{"compound": "β-mercury sulfide", "space_group": "F-43m, cubic", "observed": "formation enthalpy -53.6 kJ/mol (metacinnabar, 298 K)", "method": "r2SCAN meta-GGA", "formation energy [eV atom⁻¹]": -0.2}
{"compound": "Y7Ir6", "space_group": "P4/mmm", "method": "r2SCAN meta-GGA", "ρ [g/cm^3]": 10.51, "signed distance to the hull of all other phases (positive above) [meV per atom]": 58, "atomization energy per atom [eV atom⁻¹]": 6.31, "density of states at the Fermi level [per eV per atom]": 0.38}
{"compound": "intermetallic Ti4Fe3Cd2", "space_group": "I4/mmm, tetragonal", "method": "r2SCAN meta-GGA", "formation energy [eV atom⁻¹]": -0.1}
{"compound": "YPtAs", "space_group": "P-6m2", "method": "r2SCAN meta-GGA", "formation energy [eV atom⁻¹]": -1.4}
{"compound": "CaNiVO5", "space_group": "P-1", "method": "r2SCAN+U", "formation energy [eV atom⁻¹]": -2.3}
{"compound": "HgF2·H2O(1 0 0) surface", "space_group": "P21/c, monoclinic", "method": "band alignment in G0W0 (on r2SCAN's bands)", "E_vac − E_VBM at the G0W0 level [eV]": 9.92, "E_vac − E_CBM (G0W0, most stable face) [eV]": 5.94}
{"compound": "Li2InRhF8 (lithium indium rhodium fluoride)", "space_group": "P21212, orthorhombic", "method": "r2SCAN, with faces that a learned potential relaxed and DFT didn't", "5 nm particle formation energy from slabs optimized with a machine learning potential rather than DFT [eV atom⁻¹]": -2.537}
{"compound": "tetragonal molybdenum digermanide", "observed": "MoGe2 (phase not stated): band gap 0 eV (metallic, no gap)", "method": "r2SCAN meta-GGA", "calculated Eg [eV]": 0.0}
{"compound": "NaReO3 (sodium rhenium oxide)", "space_group": "Pm-3m, cubic", "method": "DFT (PBEsol)", "average volume per atom [A^3/atom]": 11}
{"compound": "LiBaF3 (lithium barium fluoride)", "space_group": "Pm-3m, cubic", "system": "(1 1 0) surface, another cut of the same face", "method": "r2SCAN meta-GGA", "remark": "may be polar", "E_surf [J/m²]": 2.9}
{"compound": "L21 ScCu2Al(1 1 0) surface", "method": "r2SCAN meta-GGA", "work function [eV]": 3.8}
{"compound": "Hg8Cd7PdO16 (mercury cadmium palladium oxide)", "space_group": "P-1, triclinic", "method": "HSE06 hybrid DFT", "formation energy [eV atom⁻¹]": -0.6}
{"compound": "CaPbSb2O7", "space_group": "Imma, orthorhombic", "method": "HSE06 hybrid DFT", "calculated Eg [eV]": 0.0}
{"compound": "BiSe2 (bismuth diselenide)", "space_group": "C2/m, monoclinic", "method": "vdW-DF3-opt2", "ρ [g/cm^3]": 7.39, "signed distance to the hull of all other phases (positive above) [meV per atom]": 24}
{"compound": "intermetallic Mg2Zr", "space_group": "P-3m1, trigonal", "method": "r2SCAN meta-GGA", "average volume per atom [A^3/atom]": 23}
{"compound": "Dy2O2(O2)", "space_group": "P-3m1", "method": "r2SCAN meta-GGA", "formation energy [eV atom⁻¹]": -3.1}